Computed values

compound & space group & case & theory & result \\
\hline
hexagonal TaSSe & P6$_3$mc & at 1 GPa & r2SCAN+D3(BJ) & mean atomic volume 20.4 A^3/atom \\
HfOS & P213 & - & MACE-MPA-0 (machine-learned potential) & Voigt–Reuss–Hill shear modulus 60.11 GPa; Young's modulus (Voigt–Reuss–Hill average) 157.1 GPa; C11 218.8 GPa; C12 94.16 GPa; C44 58.68 GPa; Poisson's ratio (Hill) 0.307 \\